Computed values

crystal  symmetry  case  method  remark  result
TaP  I4<sub>1</sub>md, #109  -  r²SCAN+rVV10//rev-vdW-DF2  not checked against measurements  formation energy (from solid Ta and black phosphorus) -1.05 eV/atom
gaseous Nb(vinyl)F4  -  name: tetrafluoro(vinyl)niobium  r²SCAN-D4//ωB97X-D3(BJ)  not checked against measurements  vertical ionization energy 10.93 eV; adiabatic ionization energy 9.51 eV; vertical electron affinity 0.88 eV; adiabatic electron affinity 1.56 eV; anion vertical detachment energy 1.99 eV
TiO<sub>2</sub> (rutile)  -  (100) film strained 50% of the way to the lattice of RhO2, space group Pnnm  LDA  not checked against measurements  theoretical band gap 1.80 eV
AlN(0001) with 0.75 ML NH<sub>2</sub> + 0.25 ML NH<sub>3</sub> on the surface Al atoms  -  reaction N-H* + RuO4 → N-RuO3(OH)*, cell footprint 1.00 nm²  optB88-vdW//r²SCAN+rVV10  r2SCAN+rVV10 missed its lab check on barriers; the polar slab has an unscreened field  activation barrier (from the adsorbed state) 2.15 eV; transition-state energy (relative to the separated reactants) 1.61 eV
wurtzite GaN with Mg on 2.08% of the cation sites and O on 2.08% of the anion sites  -  stress-free, one quasi-random Ga47MgN47O cell, lowest unconstrained path found for polarization reversal in 48 formula units  HSE06 on r²SCAN+rVV10 geometries  not checked against measurements  switching barrier 107.7 meV per formula unit
pseudomorphic V on the (110) surface of fcc Co  -  -  rev-vdW-DF2  the same calculation in r2SCAN+rVV10 missed its lab check on wetting  energy per atom to add monolayer 1 from the unstrained bulk metal (negative if it wets) 0.01 eV; energy per atom to add monolayer 2 from the unstrained bulk metal 0.23 eV; energy per atom to add monolayer 3 from the unstrained bulk metal 0.13 eV; change in surface energy from the first monolayer, against the bulk metal 0.02 J/m²; energy per atom to bury the first monolayer under the substrate's top layer -0.12 eV
amorphous oxide of In and Zn in the atomic ratio 1:3  -  O atom (neighbours Zn at 1.98 Å (which has 4 O), Zn at 2.00 Å (4 O), Zn at 2.06 Å (4 O), Zn at 2.09 Å (4 O)), defect-free, melt-quenched sample 1, broadened by 1 eV, energy scale aligned to the experimental peak of ZnO  LAK with a full core hole on r²SCAN geometries  not checked against measurements; a learned potential made the glass  peak cross-section of the O K-edge absorption (1st of 3 peaks) 1.14 Mb; peak cross-section of the O K-edge absorption (2nd of 3 peaks) 0.57 Mb; peak cross-section of the O K-edge absorption (3rd of 3 peaks) 0.40 Mb
(101) surface of α-cristobalite SiO<sub>2</sub> with 4.9 single Si-OH groups per nm²  -  reaction O-H* + MoO2Cl2 → O-MoO2Cl* + HCl at a full inhibitor layer of (dimethylamino)trimethylsilane (bound by SiMe3(NMe2) + H* → SiC3H9* + C2H7N; 2.5 per nm²), A = 1.63 nm², P = 10 Pa  transition-state theory on rev-vdW-DF2//r²SCAN+rVV10  not checked against measurements; with estimated vibrations  log10 of the net rate per site in s⁻¹, ignoring competing reactions (250 °C) -9.1; log10 of the net rate per site in s⁻¹, ignoring competing reactions (400 °C) -7.5; log10 of the net rate per site in s⁻¹, ignoring competing reactions (550 °C) -6.5
OH-terminated amorphous HfO<sub>2</sub> (6.7 OH nm⁻²)  -  reaction O-[C6H11]* + HfCp(NMe2)3 → O-Hf(C5H5)(NMe2)2* + [C6H11]NMe2 (HfCp(NMe2)3 = (cyclopentadienyl)tris(dimethylamido)hafnium) at a full inhibitor layer of 3-hexyne (bound by hexyne + H* → C6H11*; 2.5 per nm²), cell footprint 1.19 nm²  r²SCAN+rVV10  not checked against measurements; one patch of a glass that a learned potential made  reaction energy (from the separated reactants to the adsorbed products) -0.75 eV
amorphous 4:1:1 indium-gallium-zinc oxide  -  Zn atom (bonded to 4 O; 2.31 Å from the defect) at interstitial H (charge -1; as a hydroxyl; nearest metals Zn at 2.3 Å, Ga at 2.5 Å, In at 2.5 Å, Zn at 2.7 Å and Ga at 2.8 Å)  r²SCAN  not checked against measurements; a learned potential made the glass; it may ionize in a larger cell; metals trap two of the electrons, and in HSE06 such forms are almost never as stable as charge +1; without the cell's charged background, about 0.2 eV higher per unit of positive charge; with the core hole its sign may differ  initial-state Zn 1s binding-energy shift (relative to its element's mean in the defect-free film) 0.36 eV; initial-state Zn 1s binding-energy shift (relative to the same atom without the defect) 0.00 eV
a shorted capacitor of wurtzite Al0.67Sc0.33N (0001) between Pt(111) electrodes  -  6 cation planes thick, ordered alloy with zigzag chains of the rarer cation, fcc Pt strained to fit the film, abrupt single-domain model, planes counted from the interface that the polarization points away from  r²SCAN+rVV10  not checked against measurements  mean cation Bader charge in cation plane 1 2.23 e; mean cation Bader charge in cation plane 2 2.23 e; mean cation Bader charge in cation plane 3 2.22 e; mean cation Bader charge in cation plane 4 2.23 e; mean cation Bader charge in cation plane 5 2.23 e; mean cation Bader charge in cation plane 6 2.18 e
amorphous oxide of In and Zn in the atomic ratio 1:1  -  Zn atom (bonded to 4 O; 3.17 Å from the defect) at interstitial H (charge +1; as a hydroxyl; nearest metals Zn at 2.5 Å, Zn at 2.5 Å, In at 2.8 Å, In at 2.9 Å and In at 3.1 Å)  HSE06 on r²SCAN geometries  such values missed their lab check; a learned potential made the glass  quadrupole coupling C_Q of ⁶⁷Zn 22.0 MHz
amorphous In-Ga-Zn oxide (In:Ga:Zn = 1:3:2)  -  O atom (bonded to 3 Ga; 3.89 Å from the defect) at interstitial H (charge -1; as H on metal; nearest metals Zn at 1.7 Å, Zn at 1.7 Å, Ga at 2.8 Å, Ga at 3.0 Å and Ga at 3.4 Å)  r²SCAN  such values missed their lab check; a learned potential made the glass; usually not the lowest form at this charge  quadrupole coupling C_Q of ¹⁷O 5.61 MHz; field-gradient asymmetry η 0.33
GaN  -  Ge atom occupying a N lattice site, spin magnetic moments of 2 and 1 μB in charge states +1 and 0, respectively  HSE06 + one-dimensional multiphonon theory  from an extrapolated curve; other routes probably dominate; depends on where the coupling is taken; such values missed their lab check badly, and real capture can be far faster  direct multiphonon capture cross-section at 300 K (electron capture at charge +1) 3e-23 cm²; direct multiphonon capture cross-section at 150 K (electron capture at charge +1) 6.8e-24 cm²; direct multiphonon capture cross-section at 450 K (electron capture at charge +1) 2e-22 cm²; direct multiphonon capture coefficient at 300 K (electron capture at charge +1) 7.9e-16 cm³/s; activation energy of the capture cross-section near 300 K (electron capture at charge +1) 0.10 eV
ZrO<sub>2</sub> in the tetragonal P42/nmc structure with Sr replacing 6.25% of the cations, charge-balanced by vacancies on 3.12% of the O sites  -  -2% biaxial strain relative to the polar phase's (111) plane, lowest-energy orientation for this phase, one Zr<sub>30</sub>Sr<sub>2</sub>O<sub>62</sub> SQS cell  r²SCAN+rVV10  the tetragonal cell is distorted, and is tetragonal only on average  volume per cation site 33.80 Å³; mean in-plane stress (positive if tensile) -2.8 GPa
bare α-Al2O3(0001)  -  N atom (bonded to H and 2 Si, and to Al of the surface) of intact adsorbed SiMe3(NHSiMe3), coverage 0.73 per nm²  r²SCAN+rVV10  -  bond length N-H 1.03 Å; shortest bond length N-Si 1.82 Å; longest bond length N-Si 1.84 Å; bond length N-Al (to the surface) 2.04 Å; height above the adsorbate-free surface's top heavy atom 2.4 Å
clean TiN(100)  -  reaction RuCp2 → C10H9Ru* + H* (by C-H scission, with the H going to the surface's N; RuCp2 = bis(cyclopentadienyl)ruthenium), cell footprint 1.16 nm²  RPBE//r²SCAN+rVV10  r2SCAN+rVV10 missed its lab check on barriers  activation barrier (from the adsorbed state) 1.35 eV; transition-state energy (relative to the separated reactants) 1.68 eV
reaction Ru(CH2CHCHCH2)(PhEt)* + O* → Ru(CH2CHCHCH)(PhEt)* + OH* on Ru(10-15)  -  PhEt: ethylbenzene  harmonic transition-state theory on RPBE//rev-vdW-DF2  a lower path, on which other bonds change too, may exist; a much lower path may exist; further bonds break past the saddle  log10 of the forward rate constant in s⁻¹ (200 °C, per site at unit coverages) -13.1; log10 of the forward rate constant in s⁻¹ (300 °C, per site at unit coverages) -8.7; log10 of the forward rate constant in s⁻¹ (400 °C, per site at unit coverages) -5.6; log10 of the backward rate constant in s⁻¹ (300 °C, per site at unit coverages) -15.3
Ti(OiPr)4 adsorbed on bare InP(110)  -  adsorbed without dissociation, 0.51/nm²  r²SCAN+rVV10  this method missed its lab check  adsorption energy (negative if bound) -1.96 eV
IrI dissociation step (IrI* → Ir* + I*) on IrSi(011) with Si termination in the b < a < c setting  -  -  optB88-vdW//rev-vdW-DF2  the same calculation in rev-vdW-DF2 missed its lab check; the top lies below the separated reactants or products  activation barrier from the adsorbed reactant 0.50 eV
4H-SiC  P63mc  interstitial N, 4H polytype, charge 0, spin 1/2, about Cs symmetry, nucleus: Si with 4 C at 1.85 to 1.89 Å, 4.4 Å from the atom with the most spin, mean of 2 alike  HSE06  the isotropic part lacks core polarization  isotropic ²⁹Si hyperfine coupling a -12.9 MHz; axial ²⁹Si hyperfine coupling b (A∥ = a + 2b) -1.38 MHz
NiAs-type PtBi  -  (10-11)-oriented single crystal, current direction [-12-10], completely diffuse boundary scattering at the surfaces  r²SCAN + a Boltzmann size-effect model  not checked against measurements; its bulk resistivity comes from a calculation that missed its lab check  square-wire resistivity at 295 K (5 nm wide) 29.7 μΩ cm; square-wire resistivity at 295 K (10 nm wide) 19.7 μΩ cm; square-wire resistivity at 295 K (20 nm wide) 14.8 μΩ cm
monoclinic As<sub>2</sub>Te<sub>3</sub>  -  P atom occupying a Te lattice site, Wyckoff position 4i, 3-fold coordinated by As, average bond length 2.80 Å  DD-RSH-CAM + a hydrogenic model with r²SCAN's band mass  spin-orbit coupling matters here, and is left out; not converged with the cell's size; this method missed its lab check  transition level above valence band (0/-1) 0.00 eV; transition level below conduction band (0/-1) 0.61 eV
amorphous 2:2:1 indium-gallium-zinc oxide  -  10 non-hydroxyl O atoms (those within 4 Å of the defect) at interstitial H (charge +1; as a hydroxyl; nearest metals Zn at 2.4 Å, In at 2.4 Å, Zn at 2.6 Å, Ga at 2.7 Å and Zn at 2.9 Å)  r²SCAN  not checked against measurements; a learned potential made the glass; without the cell's charged background, about 0.2 eV higher per unit of positive charge  mean initial-state O 1s binding-energy shift (relative to the same atoms without the defect) 0.10 eV
an isolated pair of neutral Co and Lu atoms  -  lowest electronic state found, classical scattering by the repulsive part of the potential, by centre-of-mass energy  scalar-relativistic r²SCAN  not checked against measurements  momentum-transfer cross section (at 100 eV) 3.81 Å²; momentum-transfer cross section (at 300 eV) 2.54 Å²; momentum-transfer cross section (at 1000 eV) 1.51 Å²; momentum-transfer cross section (at 3000 eV) 0.843 Å²
SiCl<sub>4</sub> on the Ru/Si-terminated CsCl-type RuSi(110) surface  -  -  r²SCAN+rVV10//rev-vdW-DF2  the same calculation in rev-vdW-DF2 missed its lab check on binding energies  harmonic free energy of adsorption at 10 Pa (200 °C) 0.64 eV; harmonic free energy of adsorption at 10 Pa (300 °C) 0.87 eV; harmonic free energy of adsorption at 10 Pa (400 °C) 1.10 eV
Si  -  C–Cr complex (C<sub>Si</sub>–Cr<sub>i</sub>), charge 0, Cs symmetry, atom: the defect's C, with 3 Si and 1 Cr as neighbours  r²SCAN  further local modes may be missing  on-site force constant (stiffest axis, with all other atoms held) 20.3 eV/Å²; on-site force constant (middle axis, with all other atoms held) 14.8 eV/Å²; on-site force constant (softest axis, with all other atoms held) 6.54 eV/Å²
free pair of neutral hydrogen and aluminum atoms  -  lowest state found, head-on (180° c.m. scattering), c.m. energies  scalar-relativistic ωB97M-V  not checked against measurements  distance of closest approach (at 1000 eV) 0.1048 Å
beta-Ga<sub>2</sub>O<sub>3</sub>  -  missing O atom, charge state 0, at the O site coordinated by 3 Ga at 1.84–1.94 Å  r²SCAN  such values missed their lab check  initial-state O 1s binding-energy shift from the perfect crystal (one atom 2.7 Å from the defect's centre) 0.12 eV; initial-state O 1s binding-energy shift from the perfect crystal (mean over 2 atoms 2.8 Å from the defect's centre) 0.27 eV; initial-state O 1s binding-energy shift from the perfect crystal (mean over 2 atoms 2.9 Å from the defect's centre, the 3rd highest in value of 3 sorts there) -0.26 eV; initial-state O 1s binding-energy shift from the perfect crystal (mean over 2 atoms 2.9 Å from the defect's centre, the 2nd highest in value of 3 sorts there) -0.09 eV; initial-state O 1s binding-energy shift from the perfect crystal (mean over 2 atoms 2.9 Å from the defect's centre, the highest in value of 3 sorts there) 0.22 eV; initial-state O 1s binding-energy shift from the perfect crystal (mean over 2 atoms 3.0 Å from the defect's centre, the lower in value of 2 sorts there) -0.26 eV
gas-phase dissociation AlMe2(CF3) → AlMe(CF3) + CH3  -  -  PBE0-D3(BJ)//ωB97X-D3(BJ)  not checked against measurements  bond dissociation energy at 0 K 3.42 eV
F-atom loss on electron ionization of gaseous WFCl<sub>3</sub> (products: WCl<sub>3</sub>⁺ + F + 2 e⁻)  -  -  PBE0-D3(BJ)//ωB97X-D3(BJ)  not checked against measurements; a ground state's spin is unsure  thermochemical threshold energy at 0 K 13.21 eV
gas-phase ion-pair formation e⁻ + SiF(OMe) → Si(OMe)⁺ + F⁻ + e⁻  -  -  PBE0-D3(BJ)//ωB97X-D3(BJ)  not checked against measurements  thermochemical threshold energy at 0 K 9.43 eV